Calculated properties

According to PBEsol, BaSr2Nb6F20 in #15 has a total magnetic moment per atom of 0.0 μB/atom.

According to r2SCAN+rVV10, AgS2 in Pbcm has a total magnetic moment per atom of 0.0 μB/atom.